Computed values

Crystal	Symmetry	Theory	Result
VWPt2	Cmmm, #65	r2SCAN	bulk resistivity times mean free path along the axis where the product is largest 14.8 ×10⁻¹⁶ Ω m²
V6GaSi	Amm2	r2SCAN	bulk resistivity times mean free path along the axis where the product is largest 41.2 ×10⁻¹⁶ Ω m²
Y3Ir9Sn3Si2	P-62m, #189	r2SCAN	bulk resistivity times mean free path along the axis where the product is largest 51.2 ×10⁻¹⁶ Ω m²
Ba5AlI5	C2/m, #12	r²SCAN+rVV10	bulk resistivity times mean free path along the axis where the product is largest 228 ×10⁻¹⁶ Ω m²
La2Co15Cu2	R-3m, #166	r2SCAN	bulk resistivity times mean free path along the axis where the product is largest 19.4 ×10⁻¹⁶ Ω m²; charge-current spin polarization P_j 68 %
Ba2Al	I4/mmm, #139	r²SCAN+rVV10	bulk resistivity times mean free path along the axis where the product is largest 80.2 ×10⁻¹⁶ Ω m²
Pd4Au2Bi3	C2/m	r2SCAN	bulk resistivity times mean free path along the axis where the product is largest 26.6 ×10⁻¹⁶ Ω m²
Zr3Cu2Zn9	Immm, #71	r2SCAN	bulk resistivity times mean free path along the axis where the product is largest 29.6 ×10⁻¹⁶ Ω m²
SrBi5	Cmmm	r²SCAN+rVV10	bulk resistivity times mean free path along the axis where the product is largest 17.7 ×10⁻¹⁶ Ω m²
MgCr6P4	P-6m2, #187	r2SCAN	bulk resistivity times mean free path along the axis where the product is largest 61.8 ×10⁻¹⁶ Ω m²
SrSn2Bi	P4/mmm, #123	r²SCAN+rVV10	bulk resistivity times mean free path along the axis where the product is largest 12.5 ×10⁻¹⁶ Ω m²
YBiPuO2	I4mm, #107	r2SCAN	bulk resistivity times mean free path along the axis where the product is largest 215 ×10⁻¹⁶ Ω m²; charge-current spin polarization P_j -51 %